reaction Ir(EtCp)(chd)* → Ir(chd)* + (EtCp)* on Ir(111) precovered with 5.6 NH per nm², 1.61 nm² cell, chd: 1,3-cyclohexadiene
functional: rev-vdW-DF2
remark: this method missed its lab check on clean surfaces' barriers; counts from the reactant's rearranged layer; the top may be too high, as its layer is in a higher form than the reactant's; the search may have missed a lower arrangement of the layer; the path may rise further; only an estimate, as no saddle converged
TS energy vs. gas-phase reactant: 0.72 eV

amorphous In-Ga oxide (In:Ga = 1:5), O atom (bonded to 1 In and 2 Ga at 1.82 to 2.23 Å), defect-free, quenched sample 5
functional: r2SCAN with semicore states
remark: such values missed their lab check; a learned potential made the glass
C_Q (e²qQ/h) of ¹⁷O: 5.78 MHz

a-InGaZnO (In:Ga:Zn = 1:3:6), H on metal at interstitial H (charge -1)
functional: LAK on r2SCAN geometries
remark: such values missed their lab check, which had only other elements; a learned potential made the glass; some sites include a lasting rearrangement of the glass; most sites probably have a lower form
average absolute quadrupolar coupling constant C_Q of H-2, 14 sites bonded to 2 Zn: 0.057 MHz

aqueous conversion of [Ce(C3H6NO2)(H2O)7]²⁺ (capped square antiprismatic, doublet, ligand bound by 1 amine N and 1 carboxyl O) to [Ce(C3H6NO2)(H2O)8]²⁺ (tricapped trigonal prismatic, doublet, ligand bound by 1 carboxyl O), balanced by liquid water; ligand, in any protonation state: L-alaninate
functional: PBE0-D3(BJ)/SMD//B3LYP-D4 with no outer waters
remark: not checked against measurements
ΔG°(25 °C): 18.6 kJ/mol

hydroxylated α-Al2O3(0001) with a bridging OH density of 15.3 nm⁻², band of the C-H stretch of CH bonded to two C (5 modes per cell) at the reacting site after the step O-H* + SiPh(OMe)3 → O-SiPh(OMe)2* + MeOH, 1.4 nm² surface cell
functional: rev-vdW-DF2
remark: not checked against measurements; the product may have lower forms
infrared intensity I⊥ (per cell, field perpendicular to the surface plane): 3.1 km/mol

amorphous Ga-Zn oxide (Ga:Zn = 2:1), O atom (bonded to 1 Ga and 2 Zn at 1.80 to 1.90 Å), defect-free, quenched sample 4
functional: r2SCAN with semicore states
remark: such values missed their lab check; a learned potential made the glass
C_Q (e²qQ/h) of ¹⁷O: 5.27 MHz

α-quartz SiO2 [P3221], S on O's site next to Sn on Si's site, net spin 1 μB at charge +3 and 0 μB at charge +2, in a metastable form at charge +2
functional: r2SCAN
remark: it has rearranged away from the named sites; one charge is never the lowest (negative U); an unsure charge correction; such barriers missed their lab check, and real ones can be far lower
classical barrier for hole capture at charge state +2 (configuration-coordinate diagram): 0.07 eV
Marcus barrier for hole capture in charge state +2: 0.07 eV

β-ZrF4(100) slab with one ZrF4 unit added, ligand transfer F* + SiCl4 → Cl* + SiFCl3, which hands Cl to the added Zr atom (originally bonded to 6 F; already with 2 Cl in place of as many F), 1.54 nm² supercell
functional: r2SCAN+rVV10
remark: not checked against measurements
E_ads of the reactant prior to reaction (more negative = stronger binding): -0.60 eV
ΔE_rxn (separated reactants → adsorbed products, before desorption): -0.15 eV
overall reaction energy for the lowest-energy surface structure found, separated reactants to separated products: -0.25 eV

a-InGaZnO4 (cooled at 270 K/ps) with interstitial O, at a site where it rests at charge 0 as a peroxide ion, with O bonded to Ga at 2.05 Å, and O bonded to Zn at 1.98 Å, In at 2.28 Å, In at 2.29 Å
functional: HISS
remark: a learned potential made the glass; not checked against measurements, and a related check on crystals missed; a single hole may be bound too weakly; one site in one model; includes a lasting rearrangement of the glass; a lower form of another sort isn't counted
transition level ε(-/2-) measured down from the CBM: 1.86 eV
transition level ε(-/2-) measured from the VBM: 1.56 eV

clean Si0.5Ge0.5(100) with the p(2×2) buckled-dimer reconstruction, one impact of a neutral 35 eV Ar atom, perpendicular impact aimed 0.1 Å from the highest Si atom, trajectory 0.10 Å from an Si 0.9 Å deep and 1.97 Å from an Ge 3.1 Å deep, slab temperature 0 K, depth increasing into the slab from zero at the host's highest atom, negative above it
functional: r2SCAN molecular dynamics
remark: one trajectory, not a mean
E_kin,proj(t = 38.6 fs): 1.40 eV
E_kin,proj(t = 62.6 fs): 1.29 eV
E_kin,proj(t = 111.4 fs): 1.72 eV
E_kin,proj(t = 156.4 fs): 1.57 eV
E_kin,proj(t = 204.4 fs): 1.67 eV
E_kin,proj(t = 246.4 fs): 1.75 eV

short-circuited Mo(110)/wurtzite Al0.67Sc0.33N(0001)/Mo(110) capacitor, 8 cation planes thick, ordered alloy with zigzag chains of the rarer cation, bcc Mo strained to fit the film, single domain, with Y in place of all the outermost cations at its top interface, polarized toward the top interface
functional: r2SCAN+rVV10
remark: not checked against measurements; an interface reacted
Pz(film center)/Pz(bulk): 104 %

V_O near the interface of orthorhombic Hf0.5Zr0.5O2 with its (100) face on amorphous Al2O3, at a depth of 3.9 Å in amorphous Al2O3 from interface 2, 3-fold coordinated by Al
functional: HSE06
remark: one site in one model; a nearby site is lower; a lower state of another sort isn't counted; includes a wider rearrangement of the stack; not converged with the cell's size; a lower structure may be missing; this method missed its lab check
effective correlation energy U_eff at charge state +1: -1.66 eV

regular Ga atom (as a self-trapping site) near the interface of amorphous SiO2 on amorphous InGaZnO4, at a depth of 5.4 Å in amorphous InGaZnO4 from interface 1, 4-fold coordinated by O
functional: TASK
remark: one site in one model; shallow levels aren't counted
equilibrium charge state over the entire bandgap of amorphous InGaZnO4: 0.00 e

sp²-bonded amorphous BN, reaction B-N + H2S → B-SH + H-N of one molecule with one B-N bond, at one 1.48 Å bond picked for a low transition state and for a low product, with the attacked B bonded to 3 N, and the leaving N to 3 B at angles of 102° and 143° to the bond, at the transition state
functional: r2SCAN+rVV10
remark: the glass is a bond-switching model; the highest of 2 saddles
partial charge of the attacked boron from Bader analysis: 2.09 e
partial charge (Bader) on the leaving N: -2.05 e
Bader charge of the sulfur from the molecule: -0.09 e
Bader charge of the transferred hydrogen: 0.13 e

gaseous AsMe2(tBu), name: (tert-butyl)dimethylarsine
functional: G0W0@ωB97X-D3(BJ)//ωB97X-D3(BJ)
IE of occupied level 13, numbered from the top with degenerate levels merged: 18.9 eV

ordered Mg0.25Zn0.75Se [No. 215], Y_Zn defect, chemically ordered alloy, growth conditions giving the lowest formation energy, Δμ(Y) = -2.95 eV, Δμ(Zn) = 0 eV with respect to elemental Y and Zn
functional: r2SCAN with HSE06 band edges
remark: not checked against measurements
formation energy at the VBM for charge state +1: -0.46 eV
formation energy at the VBM for charge state -1: 5.26 eV
E_form (EF at midgap): 0.86 eV

amorphous Ga-Zn oxide (Ga:Zn = 1:5), Zn atom (bonded to 4 O; 2.64 Å from the defect) at interstitial H (charge +1; as a hydroxyl; nearest metals Zn at 2.5 Å, Zn at 2.6 Å, Zn at 2.6 Å, Zn at 2.7 Å and Zn at 2.7 Å)
functional: LAK on r2SCAN geometries
remark: such values missed their lab check; a learned potential made the glass; includes a lasting rearrangement of the glass
⁶⁷Zn C_Q: 17.2 MHz

rhodium silicide [No. 62], Br_i defect, most stable configuration, Br on the site of a displaced Si atom, 6 Rh and 4 Si neighboring Br, host Si left off lattice positions, Br from HBr with H2 evolution
functional: r2SCAN
remark: not checked against measurements; the lowest interstitial has a host atom off its site, which may take a high barrier to reach; the small cell strains the interstitial, raising its energy
solution energy E_sol excluding zero-point energy: 6.11 eV
ZPE-corrected solution energy: 6.11 eV

2-atom Ta cluster on clean beta-phase Si3N4(0001), before reaction with the surface
functional: r2SCAN+rVV10
remark: this method missed its lab check; an atom lies within the surface; the surface is metastable, as it has a lower form; the flat form isn't level
energy difference between heaped or upright and flat-lying structures (former minus latter): 0.40 eV

gaseous InMe(iPr), name: isopropyl(methyl)indium
functional: binary-encounter-Bethe (BEB) theory on G0W0 levels//ωB97X-D3(BJ)
remark: this method missed its lab check
maximum total electron ionization cross section σ_max: 17.6 Å²

Au impurity in the bcc-Mo Σ3(110) twist GB, one solute per 0.84 nm² of boundary area
functional: PBEsol
remark: only its sign in r2SCAN was checked against measurements
free-surface minus interface segregation energy per solute atom (Rice-Wang, negative = embrittling), with the most stable site on either fracture surface: -1.09 eV

fully passivated Ge(100)-2×1 with one OH on each dimer atom along one side of the row and one H on each along the other, band of the antisymmetric deformation of CH3 bonded to C (mixed with the scissor of CH2 bonded to C and N; 6 modes per cell) at the reacting site after the step O-H* + Hf(NEtMe)4 → O-Hf(NEtMe)3* + HNEtMe, 1.3 nm² surface cell
functional: rev-vdW-DF2
remark: not checked against measurements; the product may have lower forms
infrared intensity I⊥ (per cell, field perpendicular to the surface plane): 7.0 km/mol

SiH3N(CH3)2 on Ni/Si-terminated NiSi(111) with preadsorbed Cp (1.9 nm⁻²), supercell area of 1.54 nm²
functional: rev-vdW-DF2
remark: this method missed its lab check on clean surfaces; an adsorbed state may be short-lived; it may split as it lands; the clean surface's cell may differ in width
change in adsorption energy relative to the clean surface (positive = weaker binding): 0.48 eV

gaseous MnCp(CO)2(NCMe)⁺, doublet, cation of: (acetonitrile)dicarbonyl(cyclopentadienyl)manganese
functional: ωB97X-D3(BJ)
shortest centre–ligand Mn–C bond distance: 1.885 angstrom
longest Mn(center)–C(ligand) distance: 2.164 angstrom
d(Mn–N): 1.981 angstrom
∠C–Mn–C: 87 degrees
θ(C-Mn-Cp): 122 degrees
bond angle ∠(C–Mn–N): 95 degrees

alpha-quartz germanium dioxide, La_i defect, ground-state configuration along the migration path
functional: HSE06
remark: a rival form or path lies close; depends on the cell's size; not checked against measurements
lowest principal value of the force dipole tensor at defect charge q = +3, Fermi level at the top of the valence band (positive when it dilates the crystal): -1.2 eV
middle eigenvalue of the elastic dipole tensor, charge state +3, EF at the valence band maximum (positive for lattice expansion): 3.7 eV
P_max(q = +3, EF = E_VBM), largest eigenvalue of the elastic dipole tensor (positive = expansion): 9.6 eV

gaseous Co(CO)(NO)(CNMe), name: carbonyl(methyl isocyanide)(nitrosyl)cobalt
functional: binary-encounter-Bethe (BEB) theory on Hartree-Fock orbitals with an ωB97M-V threshold
remark: not checked against measurements; its ionization threshold is unsure; spin-contaminated
total electron-impact ionization cross section at 50 eV: 12.1 Å²
total electron-impact ionization cross section at 70 eV: 13.5 Å²
total electron-impact ionization cross section at 100 eV: 14.0 Å²
total electron-impact ionization cross section at 200 eV: 12.2 Å²
total electron-impact ionization cross section at 500 eV: 7.82 Å²
total electron-impact ionization cross section at 1000 eV: 4.93 Å²

a-HfO2 with each replaced O exchanged for 2 F, 0.8 per nm², starting from the bare surface, recoil ejection of Hf from the surface, outward kick perpendicular to the surface on the Hf atom (5 Hf-O plus 1 Hf-F surface bonds, 1.08 Å below the top atom), 1.19 nm² supercell at 0 K
functional: HSE06 on r2SCAN geometries
remark: not checked against measurements; a learned potential made the glass
energy cost of removing a neutral hafnium atom with all atomic positions fixed: 24.52 eV

reaction [Ag(C2H3O2)(H2O)2](aq) ⇌ [Ag(C2H3O2)(OH)]⁻(aq) + H2O + H⁺(aq), ligand, in any protonation state: acetate
functional: LC-ωPBE-D3(BJ)/SMD//B3LYP-D4 with no outer waters and a literature proton hydration energy
remark: the same calculation in ωB97M-V/SMD missed its lab check; the method's mean absolute error on like measurements is 4.1 log units
dissociation constant (pKa, 25 °C): 11.4

amorphous Ga-Zn-O with Ga:Zn = 5:1, Ga atom (bonded to 4 O and 1 H; to 4 O without the defect; 2.08 Å from the defect) at an O vacancy holding one H (charge -1; as H on metal; the missing O was bonded to 2 Ga and 2 Zn; nearest metals Zn at 1.6 Å, Ga at 1.8 Å, Ga at 2.1 Å, Zn at 2.2 Å and Ga at 3.2 Å)
functional: r2SCAN
remark: not checked against measurements; a learned potential made the glass; metals trap two of the electrons; without the cell's charged background, about 0.2 eV higher per unit of positive charge; with the core hole its sign may differ
Ga 1s binding energy shift in the initial-state approximation, relative to the Ga mean in the pristine film: 0.36 eV
Ga 1s binding energy shift without final-state effects, relative to the same atom in the absence of the defect: 0.05 eV

Al(N(CH3)2)3* → Al(N(CH3)2)2* + N(CH3)2* on the mixed Al/Ni-terminated (110) surface of NiAl with 6.1 Cl/nm² preadsorbed, supercell area of 1.64 nm²
functional: rev-vdW-DF2
remark: the layer rearranges into a higher form than its reference, and a lower one may exist; the search may have missed a lower arrangement of the layer
dTS(Al-N), breaking bond: 3.12 angstrom
imaginary frequency of the transition state (magnitude, rigid slab): 98 cm⁻¹
net QTAIM charge on the adsorbate in the transition state: -0.17 e
ZPVE correction to the forward barrier height: -0.07 eV

sphalerite zinc telluride, V_Zn defect, spin-polarized, total moment 0 μB at charge state 0 and 1 μB at charge state -1
functional: HISS
remark: the spin is unsure; such values missed their lab check
relaxation energy in charge state -1, from the equilibrium geometry of charge state 0: 1.61 eV

carbon [No. 227], Zr_C defect, charge +1, spin 1/2, about Cs symmetry, nucleus: Zr with 12 C at 1.90 to 2.65 Å, part of the defect, 1.9 Å from the atom with the most spin
functional: PBEsol on HSE06 geometries
⁹¹Zr quadrupole coupling constant CQ: 25.3 MHz
Voronoi spin population of the atom: 0.157 electrons